Computed values

According to optB88-vdW, ReSTe in F-43m, no. 216 (strained +3% in shear between [001] and [110]) has a computed band gap of 0.00 eV.
At the PBE level, NiAg2Al3 in P4/mmm, no. 123 shows a volume of 15.1 Å³ per atom.
According to PBE, Ge4SSeTe2 in Pmm2 has an energy of formation of -0.13 eV per atom.
At the PBEsol level, cubic SrVO3 (under biaxial strain of -2.4% in the (110) plane) shows a density of states within about 0.2 eV of the Fermi level of 0.297 states/eV per atom, a largest spin moment on one atom of 0.000 μB, an energy relative to the unstrained cell of 17.56 meV/atom and a mean in-plane stress, positive in tension of -10.66 GPa.
At the LAK level, β-Si3N4 in P63/m shows a computed smallest direct gap of 5.630 eV. When Si3N4 (c (cubic), Fd-3m) is measured, the band gap is 4.8 eV.
According to PBE, AlCNi3 in Pm-3m, no. 221 (keeping the MgCNi3 lattice) has a largest spin moment on one atom of 0.000 μB.
At the PBEsol level, Al3GaP4 in Cm, no. 8 (+3.6% [010] uniaxial strain) shows a lattice constant a of 14.21 Å, a lattice constant b of 3.996 Å, a lattice constant c of 6.588 Å, a density of 2.750 g/cm³, a mean distance to the nearest neighbour of 2.364 Å and a shortest distance from Al to its first shell of neighbours of 2.364 Å.
According to PW91, a 2D form of NbWTe4 (uniaxial strain ε_yy = +3%, y in-plane and ⊥ shortest lattice vector) has a work function of 4.92 eV.
At the r2SCAN+rVV10 level, SnMgSTe in R3m, no. 160 shows a volume of 25.5 Å³ per atom.
According to PET-MAD-S 1.6 (machine-learned potential), HfZrAs2P2 in Pm (+2.4% uniaxial strain along [100]) has an energy relative to the unstrained cell of 4.982 meV/atom and a uniaxial stress, positive in tension of 3.682 GPa.
At the PET-OMat-S (machine-learned potential) level, V2NbMoO8 in Cmmm, no. 65 (-0.8% [001] uniaxial strain) (remark: doubtful: it relaxed to a cell whose proportions differ from the given one's by over 8%) shows an energy relative to the unstrained cell of 0.029 meV/atom and a uniaxial stress, positive in tension of -0.445 GPa.
According to r²SCAN, zinc-blende CdTe in F-43m (+1.6% uniaxial strain along [001], other dimensions held) has a lowest optical phonon at the zone centre (negative if imaginary) of 131.8 cm⁻¹.
According to MACE-MPA-0 (machine-learned potential), KCo2Al9 in P6/mmm, no. 191 has an energy of formation of -0.29 eV per atom.
According to PBE, antifluorite Mg2Pb (under biaxial strain of +1.5% in the (001) plane) has a lowest optical phonon at the zone centre (negative if imaginary) of 158.3 cm⁻¹.
At the PET-OMAD-S (machine-learned potential) level, Pt2GaSb in Pmn21 (-1.2% biaxial strain in the (001) plane) shows an energy relative to the unstrained cell of 2.842 meV/atom and a mean in-plane stress, positive in tension of -2.149 GPa.
At the PBE+D3(BJ) level, WMoS2Se2 in P3m1, no. 156 (under an applied pressure of 2 GPa) shows a volume of 17.9 Å³ per atom.